Calculated properties

Crystal; Case; Theory; Remark; Result
amorphous InGaZnO4; "O atom (bonded to 2 In, 1 Ga and 1 Zn; 3.71 Å from the defect) at interstitial H (charge +1; as a hydroxyl; nearest metals Ga at 2.3 Å, Zn at 2.5 Å, Zn at 2.5 Å, In at 2.6 Å and Zn at 2.7 Å)"; DFT (r2SCAN); "not checked against measurements; a learned potential made the glass; without the cell's charged background, about 0.2 eV higher per unit of positive charge; with the core hole its sign may differ"; "initial-state O 1s binding-energy shift (relative to its element's mean in the defect-free film) 0.59 eV; initial-state O 1s binding-energy shift (relative to the same atom without the defect) 0.18 eV"
amorphous In-Ga oxide (In:Ga = 1:5); "O atom (bonded to 2 In and 2 Ga; 2.88 Å from the defect) at an O vacancy holding one H (charge -1; as H on metal; the missing O was bonded to 1 In and 2 Ga; nearest metals Ga at 1.9 Å, In at 2.0 Å, Ga at 2.4 Å, Ga at 3.4 Å and Ga at 3.6 Å)"; DFT (r2SCAN); "not checked against measurements; a learned potential made the glass; metals trap two of the electrons, and in HSE06 such forms are almost never as stable as charge +1; without the cell's charged background, about 0.2 eV higher per unit of positive charge; with the core hole its sign may differ"; "initial-state O 1s binding-energy shift (relative to its element's mean in the defect-free film) -0.04 eV; initial-state O 1s binding-energy shift (relative to the same atom without the defect) -0.38 eV"
amorphous In-Zn mixed oxide with a molar In-to-Zn ratio of 1:3; "O atom (bonded to 1 In and 3 Zn; 3.26 Å from the defect) at an O vacancy holding one H (charge +1; as H on metal; the missing O was bonded to 2 In and 2 Zn; nearest metals Zn at 1.8 Å, Zn at 2.3 Å, In at 2.5 Å, In at 2.6 Å and Zn at 2.8 Å)"; DFT (r2SCAN); "not checked against measurements; a learned potential made the glass; without the cell's charged background, about 0.2 eV higher per unit of positive charge; with the core hole its sign may differ"; "initial-state O 1s binding-energy shift (relative to its element's mean in the defect-free film) -0.38 eV; initial-state O 1s binding-energy shift (relative to the same atom without the defect) 0.14 eV"
amorphous In-Ga-Zn oxide (In:Ga:Zn = 1:1:4); "O atom (bonded to 1 Ga and 3 Zn; 3.59 Å from the defect) at interstitial H (charge -1; as H on metal; nearest metals Ga at 1.6 Å, In at 2.2 Å, Zn at 2.5 Å, In at 3.4 Å and Ga at 3.5 Å)"; DFT (r2SCAN); "not checked against measurements; a learned potential made the glass; usually not the lowest form at this charge; includes a lasting rearrangement of the glass; without the cell's charged background, about 0.2 eV higher per unit of positive charge; with the core hole its sign may differ"; "initial-state O 1s binding-energy shift (relative to its element's mean in the defect-free film) 0.25 eV; initial-state O 1s binding-energy shift (relative to the same atom without the defect) 0.07 eV"
non-crystalline In–Ga–Zn oxide with [In]:[Ga]:[Zn] = 2:1:1; "O atom (bonded to 3 In and 1 Zn; 3.52 Å from the defect) at interstitial H (charge +1; as a hydroxyl; nearest metals Ga at 2.5 Å, In at 2.6 Å, In at 2.6 Å, Zn at 2.8 Å and In at 2.9 Å)"; DFT (r2SCAN); "not checked against measurements; a learned potential made the glass; without the cell's charged background, about 0.2 eV higher per unit of positive charge; with the core hole its sign may differ"; "initial-state O 1s binding-energy shift (relative to its element's mean in the defect-free film) 0.05 eV; initial-state O 1s binding-energy shift (relative to the same atom without the defect) 0.02 eV"
amorphous In-Ga mixed oxide with a molar In-to-Ga ratio of 1:1; "O atom (bonded to 1 In and 2 Ga; 2.73 Å from the defect) at an O vacancy (charge +2; the missing O was bonded to 3 In and 1 Ga; nearest metals Ga at 2.0 Å, In at 2.3 Å, In at 2.5 Å, In at 2.7 Å and In at 3.3 Å)"; DFT (r2SCAN); "not checked against measurements; a learned potential made the glass; without the cell's charged background, about 0.2 eV higher per unit of positive charge; with the core hole its sign may differ"; "initial-state O 1s binding-energy shift (relative to its element's mean in the defect-free film) 0.25 eV; initial-state O 1s binding-energy shift (relative to the same atom without the defect) 0.26 eV"
Ga2O3 in the amorphous phase; "O atom (bonded to 3 Ga; 2.91 Å from the defect) at interstitial H (charge -1; as H on metal; nearest metals Ga at 1.6 Å, Ga at 2.1 Å, Ga at 2.8 Å, Ga at 2.8 Å and Ga at 3.5 Å)"; DFT (r2SCAN); "not checked against measurements; a learned potential made the glass; usually not the lowest form at this charge; without the cell's charged background, about 0.2 eV higher per unit of positive charge; with the core hole its sign may differ"; "initial-state O 1s binding-energy shift (relative to its element's mean in the defect-free film) -0.49 eV; initial-state O 1s binding-energy shift (relative to the same atom without the defect) -0.08 eV"
amorphous In-Zn mixed oxide with a molar In-to-Zn ratio of 5:1; "O atom (bonded to 4 In; 3.84 Å from the defect) at an O vacancy (charge +2; the missing O was bonded to 4 In; nearest metals In at 2.3 Å, In at 2.5 Å, In at 2.6 Å, In at 2.7 Å and Zn at 3.2 Å)"; DFT (r2SCAN); "not checked against measurements; a learned potential made the glass; without the cell's charged background, about 0.2 eV higher per unit of positive charge; with the core hole its sign may differ"; "initial-state O 1s binding-energy shift (relative to its element's mean in the defect-free film) -0.06 eV; initial-state O 1s binding-energy shift (relative to the same atom without the defect) 0.05 eV"
non-crystalline In–Ga–Zn oxide with [In]:[Ga]:[Zn] = 10:1:1; "O atom (bonded to 4 In; 2.76 Å from the defect) at an O vacancy holding one H (charge +1; as H on metal; the missing O was bonded to 2 In, 1 Ga and 1 Zn; nearest metals In at 2.1 Å, Zn at 2.2 Å, In at 2.2 Å, Ga at 2.4 Å and In at 3.6 Å)"; DFT (r2SCAN); "not checked against measurements; a learned potential made the glass; without the cell's charged background, about 0.2 eV higher per unit of positive charge; with the core hole its sign may differ"; "initial-state O 1s binding-energy shift (relative to its element's mean in the defect-free film) 0.60 eV; initial-state O 1s binding-energy shift (relative to the same atom without the defect) 0.13 eV"
amorphous In-Ga-Zn oxide (In:Ga:Zn = 1:3:2); "O atom (bonded to 1 In and 3 Ga; to 3 Ga without the defect; 2.45 Å from the defect) at an O vacancy holding one H (charge -1; as H on metal; the missing O was bonded to 2 In and 1 Ga; nearest metals Ga at 1.8 Å, In at 1.8 Å, In at 2.0 Å, Ga at 3.2 Å and Ga at 3.2 Å)"; DFT (r2SCAN); "not checked against measurements; a learned potential made the glass; it may ionize in a larger cell; metals trap two of the electrons, and in HSE06 such forms are almost never as stable as charge +1; without the cell's charged background, about 0.2 eV higher per unit of positive charge; with the core hole its sign may differ"; "initial-state O 1s binding-energy shift (relative to its element's mean in the defect-free film) 0.58 eV; initial-state O 1s binding-energy shift (relative to the same atom without the defect) 0.48 eV"
non-crystalline In–Ga–Zn oxide with [In]:[Ga]:[Zn] = 5:1:6; "O atom (bonded to 1 In and 3 Zn; 3.35 Å from the defect) at an O vacancy (charge +2; the missing O was bonded to 2 In and 1 Ga; nearest metals In at 2.2 Å, Ga at 2.5 Å, Zn at 3.2 Å, Zn at 3.3 Å and In at 3.3 Å)"; DFT (r2SCAN); "not checked against measurements; a learned potential made the glass; includes a lasting rearrangement of the glass; without the cell's charged background, about 0.2 eV higher per unit of positive charge; with the core hole its sign may differ"; "initial-state O 1s binding-energy shift (relative to its element's mean in the defect-free film) 0.26 eV; initial-state O 1s binding-energy shift (relative to the same atom without the defect) 0.10 eV"
non-crystalline In–Ga–Zn oxide with [In]:[Ga]:[Zn] = 2:2:1; O atom (neighbours Zn at 1.91 Å (which has 4 O), Zn at 1.98 Å (3 O), In at 2.11 Å (6 O)), defect-free, melt-quenched sample 3; DFT (r2SCAN); "not checked against measurements; a learned potential made the glass"; initial-state O 1s binding-energy shift (relative to its element's mean in the defect-free film) -0.62 eV
amorphous In-Ga mixed oxide with a molar In-to-Ga ratio of 1:2; "O atom (bonded to 1 In and 2 Ga; 3.17 Å from the defect) at an O vacancy (charge 0; the missing O was bonded to 1 In and 2 Ga; nearest metals Ga at 1.6 Å, Ga at 1.7 Å, In at 2.2 Å, In at 3.3 Å and Ga at 3.5 Å)"; DFT (r2SCAN); "not checked against measurements; a learned potential made the glass; with the core hole its sign may differ"; "initial-state O 1s binding-energy shift (relative to its element's mean in the defect-free film) 0.16 eV; initial-state O 1s binding-energy shift (relative to the same atom without the defect) -0.03 eV"
amorphous In-Ga mixed oxide with a molar In-to-Ga ratio of 2:1; "O atom (bonded to 3 In and 1 Ga; 2.56 Å from the defect) at an O vacancy (charge 0; the missing O was bonded to 4 In; nearest metals In at 1.9 Å, In at 2.1 Å, In at 2.2 Å, In at 2.6 Å and In at 3.6 Å)"; DFT (r2SCAN); "not checked against measurements; a learned potential made the glass; it may ionize in a larger cell; with the core hole its sign may differ"; "initial-state O 1s binding-energy shift (relative to its element's mean in the defect-free film) 0.33 eV; initial-state O 1s binding-energy shift (relative to the same atom without the defect) 0.34 eV"
In2O3 in the amorphous phase; "O atom (bonded to 4 In; 3.57 Å from the defect) at an O vacancy (charge +2; the missing O was bonded to 3 In; nearest metals In at 2.1 Å, In at 2.5 Å, In at 3.3 Å, In at 3.4 Å and In at 3.5 Å)"; DFT (r2SCAN); "not checked against measurements; a learned potential made the glass; includes a lasting rearrangement of the glass; without the cell's charged background, about 0.2 eV higher per unit of positive charge; with the core hole its sign may differ"; "initial-state O 1s binding-energy shift (relative to its element's mean in the defect-free film) 0.35 eV; initial-state O 1s binding-energy shift (relative to the same atom without the defect) 0.04 eV"